[PBEsol on HSE06 geometries] low quartz (silicon(IV) oxide), (N_{O}–Al_{Si}) defect complex, charge 0, spin 1, about C1 symmetry, nucleus: O with 1 Si at 1.59 Å and 1 Al at 1.70 Å, 2.71 Å from the atom with the most spin: ¹⁷O isotropic hyperfine coupling constant = -6.22 MHz, axial component of the ¹⁷O hyperfine tensor, (A∥ − A_iso)/2 = -6.84 MHz, ¹⁷O quadrupole coupling constant = -2.95 MHz, spin density integrated over the atom's Voronoi cell = 0.089 electrons
[r2SCAN on HSE06 geometries] theta-aluminum(III) oxide, Hᵢ defect, charge 0, spin 1/2, about Cs symmetry, nucleus: O with 1 H at 1.52 Å and 3 Al at 1.78 to 1.92 Å, 1.52 Å from the atom with the most spin (remark: this charge is never the stable one; in a test radical the isotropic part was over 25% off the all-electron value): ¹⁷O isotropic hyperfine coupling constant = -144 MHz, axial component of the ¹⁷O hyperfine tensor, (A∥ − A_iso)/2 = -32.4 MHz
[r2SCAN on HSE06 geometries] indium gallium zinc oxide (P2/m), P_{O} defect, Ga and Zn ordered in rows, charge +2, spin 1/2, on the O site with 2 Ga and 2 Zn at a mean 2.03 Å, about C1 symmetry, nucleus: O with 1 Ga at 1.96 Å and 3 In at 2.18 to 2.33 Å, 2.77 Å from the atom with the most spin (remark: this charge is never the stable one; in a test radical the isotropic part was over 25% off the all-electron value): ¹⁷O isotropic hyperfine coupling constant = -11.2 MHz, axial component of the ¹⁷O hyperfine tensor, (A∥ − A_iso)/2 = -6.95 MHz
[r2SCAN on HSE06 geometries] hafnium(IV) oxide (Pca2₁), Oᵢ defect, charge -1, spin 1/2, about C1 symmetry, nucleus: O with 3 Hf at 2.03 to 2.18 Å, 2.37 Å from the atom with the most spin (remark: this charge is never the stable one; the electron may be partly the host's own; in a test radical the isotropic part was over 25% off the all-electron value): ¹⁷O isotropic hyperfine coupling constant = -4.65 MHz, axial component of the ¹⁷O hyperfine tensor, (A∥ − A_iso)/2 = -3.53 MHz